Computed values

Ag3Ga2Al in Pmmn; r²SCAN; mean atoms-in-molecules (AIM) charge on Ag -0.33 e; mean atoms-in-molecules (AIM) charge on Ga 0.03 e; mean atoms-in-molecules (AIM) charge on Al 0.95 e
AgPd₂F₅ in No. 12; r²SCAN; mean atoms-in-molecules (AIM) charge on Ag 0.84 e; mean atoms-in-molecules (AIM) charge on Pd 1.19 e; mean atoms-in-molecules (AIM) charge on F -0.64 e
dimanganese nitride in No. 136; r²SCAN; mean atoms-in-molecules (AIM) charge on Mn 0.84 e; mean atoms-in-molecules (AIM) charge on N -1.68 e
LaYMn₂Si₄ in No. 6; r²SCAN; mean atoms-in-molecules (AIM) charge on La 1.38 e; mean atoms-in-molecules (AIM) charge on Y 1.65 e; mean atoms-in-molecules (AIM) charge on Mn 0.27 e; mean atoms-in-molecules (AIM) charge on Si -0.89 e
LaPd4In2Ga in R-3m; r²SCAN; mean atoms-in-molecules (AIM) charge on La 1.60 e; mean atoms-in-molecules (AIM) charge on Pd -0.76 e; mean atoms-in-molecules (AIM) charge on In 0.45 e; mean atoms-in-molecules (AIM) charge on Ga 0.53 e
Y₂Ru₃Ga₅ in No. 72; r²SCAN; mean atoms-in-molecules (AIM) charge on Y 1.71 e; mean atoms-in-molecules (AIM) charge on Ru -0.99 e; mean atoms-in-molecules (AIM) charge on Ga -0.09 e
AlICl₆ in No. 4; r2SCAN+rVV10; mean atoms-in-molecules (AIM) charge on Al 2.45 e; mean atoms-in-molecules (AIM) charge on I 1.19 e; mean atoms-in-molecules (AIM) charge on Cl -0.61 e
Y₅CS₄ in No. 139; r²SCAN; mean atoms-in-molecules (AIM) charge on Y 1.77 e; mean atoms-in-molecules (AIM) charge on C -2.29 e; mean atoms-in-molecules (AIM) charge on S -1.64 e